DFT results

| formula | space group | method | result | lab value |
|---|---|---|---|---|
| hexagonal Ni2In2Te | P-6m2, #187 | DFT (PBEsol) | density ρ 7.989 g/cm3; mean nearest-neighbor separation 2.643 Å; unit-cell parameter a 3.971 Å; lattice constant c 7.223 Å; average distance from the In site to its 9 nearest neighbors 2.877 Å | - |
| orthorhombic magnesium monosulfide | Pmmn, #59 | DFT (r2SCAN) | density ρ 1.918 g/cm3; mean nearest-neighbor separation 2.439 Å; unit-cell parameter a 4.045 Å; unit-cell edge length b 12.43 Å; lattice constant c 5.824 Å; average distance from the Mg site to its 4 nearest neighbors 2.451 Å | MgS (cubic, Fm-3m): density = 2.68 g/cm³ (298 K) |
| CuSn2 | Pnnm | DFT (PBEsol) | density ρ 7.664 g/cm3; mean nearest-neighbor separation 2.600 Å; unit-cell parameter a 5.399 Å; unit-cell edge length b 6.847 Å; lattice constant c 3.528 Å; average distance from the Cu site to its 6 nearest neighbors 2.620 Å | - |
| tetragonal AgPtCaGe2 | I-4m2, #119 | DFT (PBEsol) | density ρ 8.454 g/cm3; mean nearest-neighbor separation 2.661 Å; unit-cell parameter a 4.333 Å; lattice constant c 10.21 Å; average distance from the Ca site to its 16 nearest neighbors 3.326 Å | - |
| trigonal BaSrZn2SiAl | P3m1, #156 | DFT (r2SCAN) | density ρ 4.230 g/cm3; mean nearest-neighbor separation 2.817 Å; unit-cell parameter a 4.358 Å; lattice constant c 9.803 Å; average distance from the Al site to its 3 nearest neighbors 2.516 Å | - |
| rhombohedral NiCaSi2 | R3m, #160 | DFT (r2SCAN) | density ρ 3.623 g/cm3; mean nearest-neighbor separation 2.491 Å; unit-cell parameter a 3.861 Å; lattice constant c 16.50 Å; average distance from the Ca site to its 11 nearest neighbors 3.163 Å | - |
| orthorhombic HfZr3CN3 | Amm2, #38 | DFT (r2SCAN) | density ρ 8.615 g/cm3; mean nearest-neighbor separation 2.280 Å; unit-cell parameter a 3.254 Å; unit-cell edge length b 6.518 Å; lattice constant c 9.201 Å; average distance from the Hf site to its 6 nearest neighbors 2.276 Å | - |
| trigonal TiNb5CN5 | P3m1, #156 | DFT (r2SCAN) | density ρ 7.632 g/cm3; mean nearest-neighbor separation 2.210 Å; unit-cell parameter a 2.962 Å; lattice constant c 17.02 Å; average distance from the Ti site to its 6 nearest neighbors 2.184 Å | - |
| orthorhombic TiTaC2 | Pmmn, #59 | DFT (r2SCAN) | density ρ 9.855 g/cm3; mean nearest-neighbor separation 2.185 Å; unit-cell parameter a 3.112 Å; unit-cell edge length b 4.406 Å; lattice constant c 6.214 Å; average distance from the Ti site to its 6 nearest neighbors 2.193 Å | - |
| Ba2La2TeS3 | Cm | DFT (r2SCAN) | density ρ 5.202 g/cm3; mean nearest-neighbor separation 3.048 Å; unit-cell parameter a 14.98 Å; unit-cell edge length b 4.392 Å; lattice constant c 7.642 Å; angle between the a and c axes of the conventional cell 99.79 deg | - |
| monoclinic AlGa3Sb3As | Pm, #6 | DFT (r2SCAN) | density ρ 5.117 g/cm3; mean nearest-neighbor separation 2.563 Å; unit-cell parameter a 7.381 Å; unit-cell edge length b 4.268 Å; lattice constant c 7.387 Å; angle between the a and c axes of the conventional cell 109.4 deg | - |
| monoclinic In2Br4ICl | Cm, #8 | HSE06+D3 | density ρ 4.441 g/cm3; mean nearest-neighbor separation 2.664 Å; unit-cell parameter a 6.832 Å; unit-cell edge length b 11.84 Å; lattice constant c 6.977 Å; angle between the a and c axes of the conventional cell 109.5 deg | - |